Simulation summary

compound  space group  case  functional  result  observed
Ga₆AlAsSb₆  #160  under biaxial strain of +2% in the (0001) plane  PET-OMAD-S (machine-learned potential)  volume 28.6 Å^3/atom  -
Nb₄GaC₂  #166  -  DFT (r2SCAN)  unit-cell parameter a 3.139 angstrom; lattice constant c 35.35 angstrom; volumetric mass density 7.687 g/cm³; avg. NN distance rNN 2.279 angstrom; minimum first-shell distance around Ga 2.841 angstrom; longest Ga–neighbour distance in the first coordination sphere 3.139 angstrom  -
GaBi  #87  at 4 GPa  DFT (r2SCAN)  DOS within ~0.2 eV of EF 0.439 states/eV per atom  -
GaInAl2N4  C2/m  +1.5% uniaxial strain along [001]  DFT (r2SCAN)  strain-induced change in total energy 2.066 meV atom⁻¹; σ_uniaxial (tensile > 0) 4.473 GPa  -
BiTaO₄  #141  -  DFT (PBEsol)  C13 87.16 GPa; C33 238.2 GPa; C44 25.54 GPa; Poisson's ratio (Hill) 0.374; vL (polycrystal) 4.599 km/s; transverse sound velocity vt of the polycrystalline aggregate 2.064 km/s  -
ordered Sn₀.₅Si₂.₅N₄  #216  -  RPA@r2SCAN  E_form -0.80 eV atom⁻¹  -
Co₃Ni  #194  -  AM05  E_form -0.02 eV atom⁻¹  -
Cd₄Hg₂SeTe₅  #8  -  hybrid DFT (HSE06)  computed energy band gap 0.82 eV  -
Sn6Ge5Si  P3m1  -  r2SCAN+rVV10  DOS within ~0.4 eV of EF 0.156 states/eV per atom  -
Nb₃WS₆  #146  -  PET-OMAD-S (machine-learned potential)  volume 17.1 Å^3/atom  -
ordered HfS₁.₅Te₀.₅  #12  -  r2SCAN+D3(BJ)  E_form -1.66 eV atom⁻¹  -
MgS  #156  -  DFT (PBEsol)  E_form -1.42 eV atom⁻¹  MgS (Fm-3m): formation enthalpy -346 kJ/mol (298.15 K)